With DFT (r2SCAN), we obtain for tetragonal CSi2 (I-4m2) an elastic constant C33 of 279.7 GPa, an elastic constant C44 of 144.7 GPa, a Poisson's ratio (Hill average) of 0.230, a Vickers hardness (empirical estimate) of 15.51 GPa, a longitudinal speed of sound in a polycrystal of 10.06 km/s and a transverse speed of sound in a polycrystal of 5.955 km/s.
With r2SCAN+D3(BJ), we obtain for monoclinic HfSnS3Se (Cm) (lattice fixed to that of HfPtS3Se) a lowest optical phonon at the zone centre (negative if imaginary) of 34.50 cm⁻¹.
Calculations on tetragonal Hg2MgSe2Te (I-4m2) with revPBE0 yield a volume of 30.8 Å³/atom.
Calculations on Sc2GaAl2N5 (I-4m2) with DFT (r2SCAN) yield a lowest optical phonon at the zone centre (negative if imaginary) of 100.6 cm⁻¹, a mean electronic relative permittivity of 5.459, a long-wavelength refractive index (mean over directions) of 2.337 and a birefringence (extraordinary less ordinary index) of 0.033.
With MACE-MPA-0 (machine-learned potential), we obtain for trigonal Ba3CaFeRuO9 (P3m1) a volume of 14.6 Å³/atom.
Calculations on orthorhombic Ca2Pd4SiGeP2 (Amm2) with DFT (r2SCAN) yield a bulk modulus of 114 GPa.
Calculations on cubic Ti3MgC (titanium magnesium carbide) (Pm-3m) with LAK yield a formation energy of -0.39 eV/atom.
Calculations on orthorhombic WV3C4 (tungsten vanadium carbide) (Amm2) with PET-OMAD-S (machine-learned potential) (remark: without LO-TO splitting) yield a highest zone-center phonon frequency of 699 cm-1.
Calculations on cubic Na2AuCl (sodium gold chloride) (Fm-3m) with rSCAN yield a volume of 22.6 Å³/atom.
Calculations on rhombohedral Ca2LaTaO6 (calcium lanthanum tantalum oxide) (R-3) with hybrid DFT (HSE06) (remark: without LO-TO splitting) yield a highest zone-center phonon frequency of 775 cm-1.
Calculations on monoclinic TiMoNbC3 (titanium molybdenum niobium carbide) (C2) with r2SCAN+SOC yield a density of states within about 0.4 eV of the Fermi level of 0.388 states/eV per atom.
Calculations on tetragonal intermetallic Zn2MgAl2 (I4/mmm) with r2SCAN+SOC yield a volume of 17.5 Å³/atom.
With DFT (r2SCAN), we obtain for monoclinic intermetallic TiTaIr2 (Pm) an electron-phonon coupling constant λ of 0.612 and an electrons' mean free path at 300 K of 4.990 nm.
With DFT (PBEsol), we obtain for cubic intermetallic ScCuZnAl (F-43m) a bulk modulus of 107 GPa.
Calculations on Co4N (Pm-3m) (-1% uniaxial strain along [111]) with rSCAN yield a net magnetic moment of 1.34 μB/atom.
With DFT (PBEsol), we obtain for rhombohedral Ba2OsBiO6 (barium osmium bismuth oxide) (R-3) (at 3 GPa) (remark: not the ground state) a volume of 14.8 Å³/atom.
Calculations on trigonal SrMgCo2Si2 (strontium magnesium cobalt silicide) (P-3m1) with DFT (PBEsol) yield a theoretical band gap of 0.00 eV.
With DFT (r2SCAN), we obtain for rhombohedral MgZnSe2 (magnesium zinc selenide) (R-3m) (under biaxial strain of -2.4% in the (10-10) plane) a volume of 19.1 Å³/atom.
With SevenNet-l3i5 (machine-learned potential), we obtain for CuInGeS4 (I-4) (+2% biaxial strain in the (100) plane) an energy relative to the unstrained cell of 3.005 meV/atom and a mean in-plane stress, positive in tension of 1.026 GPa.
Calculations on trigonal GaSiO3 (P-31m) with hybrid DFT (HSE06) yield a mean electron effective mass of 0.38 m_e.
Calculations on trigonal intermetallic CaSn2 (P-3m1) with DFT (PBEsol) yield a volume of 29.3 Å³/atom.
With r2SCAN+rVV10, we obtain for hexagonal TiNiGe (titanium nickel germanide) (P-62m) a density of states within about 0.4 eV of the Fermi level of 0.631 states/eV per atom.
With DFT (PBEsol), we obtain for orthorhombic intermetallic Mg3Y6Al2In (Immm) (+1.5% [010]/[001] shear strain) (remark: without LO-TO splitting) a highest zone-center phonon frequency of 253 cm-1.
Calculations on monoclinic intermetallic La2CoRh2Ni (C2/m) (under uniaxial strain of +1.6% in the [010] direction, other dimensions fixed) with TM yield a density of states within about 0.2 eV of the Fermi level of 0.792 states/eV per atom.
With PET-MAD-S 1.6 (machine-learned potential), we obtain for Sr4Se2BrCl3 (Cm) a formation energy of -2.60 eV/atom.
Calculations on trigonal GaAl2N3 (gallium aluminum nitride) (P-3m1) (+1.2% [0001]/[1-100] shear strain) with rMS-RPBEl yield an energy relative to the unstrained cell of 0.619 meV/atom and a shear stress of 1.726 GPa.
With PET-OMAD-S (machine-learned potential), we obtain for tetragonal intermetallic TiPd2 (I4/mmm) (under uniaxial strain of +3% in the [100] direction, other dimensions fixed) (remark: without LO-TO splitting) a highest zone-center phonon frequency of 202 cm-1.
With SCAN, we obtain for orthorhombic LuMoN3 (lutetium molybdenum nitride) (Ama2) (remark: doubtful: it includes the strain energy of another functional's geometry) a formation energy of -1.06 eV/atom.
With DFT (r2SCAN), we obtain for R-Nb2O5 a theoretical band gap of 2.73 eV. As measured, Nb2O5 (amorphous) has a band gap of 3.4 eV.
Calculations on rhombohedral LuGaAl2O6 (lutetium gallium aluminum oxide) (R3m) with DFT (PBEsol) yield a volume of 10.5 Å³/atom.
Calculations on monoclinic Sr2ZnCd3Al2Si2 (C2) with mBEEF (remark: doubtful: it includes the strain energy of another functional's geometry) yield a formation energy of -0.26 eV/atom.
With DFT (r2SCAN), we obtain for triclinic HfSnPtSe3S3 (P1) (remark: doubtful) a mean electron effective mass of 0.68 m_e.